First-principles data

At the r²SCAN level, Zr$_{3}$Sc$_{3}$Ru$_{2}$Pt$_{4}$ (space group I4/mmm) shows an E$_{f}$ of -1.03 eV/atom.

According to r²SCAN, chalcopyrite CuAlSe2 (space group I-42d) has an E$_{f}$ of -0.76 eV/atom.

According to r²SCAN, BaSrCaWO$_{6}$ (space group I-4) has an E$_{f}$ of -3.08 eV/atom.

According to LDA, BaGa$_{4}$ (space group I4/mmm) has an E$_{f}$ of -0.49 eV/atom.

At the optB88-vdW level, LaCuN (space group P42/mmc) (remark: doubtful: it includes the strain energy of another functional's geometry) shows an E$_{f}$ of -0.77 eV/atom.

According to BEEF-vdW, IrRhIn$_{2}$ (space group Fm-3m) has an E$_{f}$ of -0.23 eV/atom.

According to PET-OMat-S (machine-learned potential), K$_{3}$Pr$_{2}$YS$_{6}$ (space group C2/m) has an E$_{f}$ of -1.87 eV/atom.

At the GGA-PBEsol level, K$_{2}$CaCdP$_{2}$ (space group P-4m2) shows an E$_{f}$ of -0.63 eV/atom.

At the PET-OMAD-S (machine-learned potential) level, Ti$_{2}$Zr$_{3}$WC$_{3}$ (space group P3m1) shows an E$_{f}$ of -0.56 eV/atom.

At the LDA level, B$_{3}$N$_{2}$P (space group I-4m2) (remark: doubtful: it includes the strain energy of another functional's geometry) shows an E$_{f}$ of -0.73 eV/atom.

At the PET-MAD-S 1.6 (machine-learned potential) level, In3Al2SbAs4 (space group R3m) shows an E$_{f}$ of -0.39 eV/atom.

At the r²SCAN level, YPdCu$_{4}$ (space group R3m) shows an E$_{f}$ of -0.31 eV/atom.

At the r²SCAN level, RbTaF$_{3}$ (space group Pm-3m) (remark: doubtful: the cells may be in different spin or electronic states, so their differences needn't come from the stated change) shows an E$_{f}$ of -2.01 eV/atom.

According to PET-OMat-S (machine-learned potential), CdPbP$_{2}$ (space group I-42d) has an E$_{f}$ of 0.09 eV/atom.

At the HSE06 level, TaPtRhZn (space group I-4m2) shows an E$_{f}$ of -0.79 eV/atom.

According to PET-OMAD-S (machine-learned potential), Zr$_{2}$TiN (space group P6$_{3}$/mmc) has an E$_{f}$ of -0.95 eV/atom.

At the HSE06 level, PbGe$_{5}$ (space group Imm2) shows an E$_{f}$ of 0.12 eV/atom.

According to GGA-PBEsol, Nb$_{2}$Se$_{3}$Te (space group P-6m2) (remark: doubtful: it includes the strain energy of another functional's geometry) has an E$_{f}$ of -0.75 eV/atom.

According to GGA-PBEsol, InAl$_{2}$GaAs$_{2}$Sb$_{2}$ (space group Pm) has an E$_{f}$ of -0.19 eV/atom.

According to vdW-DF-cx, Al$_{6}$GaP$_{3}$As$_{4}$ (space group R3m) (remark: doubtful: it includes the strain energy of another functional's geometry) has an E$_{f}$ of -0.49 eV/atom.

According to AM05, MnFeAuAl$_{3}$ (space group I4/mmm) (remark: doubtful: it includes the strain energy of another functional's geometry) has an E$_{f}$ of -0.31 eV/atom.

According to SevenNet-l3i5 (machine-learned potential), LaSc$_{4}$P$_{4}$As (space group Imm2) has an E$_{f}$ of -1.44 eV/atom.

At the N12 level, TlRhF$_{6}$ (space group R-3) (remark: doubtful: it includes the strain energy of another functional's geometry) shows an E$_{f}$ of -1.73 eV/atom.

At the GGA-PBEsol level, Zn2Hg2SeTe3 (space group P3m1) shows an E$_{f}$ of -0.27 eV/atom.